Computed values

When Y2NiPdO6 (C2/m, no. 12) is calculated with r2SCAN+U, the shortest Ni–O bond length is 1.99 angstrom, the shortest Pd–O bond length is 1.99 angstrom and the shortest Y–O bond length is 2.22 angstrom.